Task: estimate the r²SCAN+rVV10 result for the etch step HCl(g) → Cl (on 1 Zr) + H (on 1 O), with the surface's Zr-F, Zr-F and Zr-F formed, and F-Zr, Zr-F and Zr-F parted (HCl splitting its H-Cl bond, starting over Zr and O) on monoclinic ZrO2(-111) fluorinated to 18.0 F nm⁻² (1.33 nm² cell) (remark: the saddle covers only a later part of the step; the surface is metastable, as it has a lower form).
Answer: Cl-H distance at the transition state (a bond that the reaction breaks) 1.59 Å and lower bound on the transition state's imaginary frequency 531 cm-1